According to optB88-vdW//r²SCAN+rVV10, the reaction [C6H6N]* + Ru(tmm)(CO)3 → [C6H6N]Ru(tmm)(CO)2* + CO (Ru(tmm)(CO)3 = tricarbonyl(trimethylenemethane)ruthenium) at a full inhibitor layer of aniline (bound by aniline → C6H6N* + H*; 1.7 per nm²), less one molecule per cell, on bare amorphous HfO2 (1.19 nm² cell) (remark: not checked against measurements; one patch of a glass that a learned potential made; the reference layer relaxed to a lower form) has a reaction energy (from the separated reactants to the adsorbed products) of -0.22 eV and a reaction energy (from the separated reactants to the separated products) of 0.04 eV.